DFT results

crystal & system & method & remark & result \\
\hline
amorphous InGaZnO4 & Zn atom (with a share of the trapped electrons; neighbours O at 2.02, 2.05, 2.11 and 2.43 Å; nearest metal In at 2.69 Å; 2.67 Å from the defect) at interstitial H (charge -1; as a hydroxyl; nearest metals Ga at 2.3 Å, Ga at 2.4 Å, Ga at 2.7 Å, Zn at 2.7 Å and Zn at 2.7 Å) & DFT-r2SCAN & not checked against measurements; a learned potential made the glass; the structure isn't a minimum in HSE06; it may ionize in a larger cell; metals trap two of the electrons, and in HSE06 such forms are almost never as stable as charge +1; includes a lasting rearrangement of the glass; without the cell's charged background, about 0.2 eV higher per unit of positive charge; with the core hole its sign may differ & initial-state Zn 1s core-level binding energy shift relative to the Zn average in the defect-free film 0.64 eV; initial-state zinc 1s core-electron binding energy minus that of the same atom without the defect 0.87 eV \\
the gas-phase ion-pair formation e⁻ + Ta(vinyl)Cl4 → Ta(vinyl)Cl3⁺ + Cl⁻ + e⁻ & - & PBE0-D3(BJ)//ωB97X-D3(BJ) & not checked against measurements & thermochemical threshold at 0 K 7.00 eV \\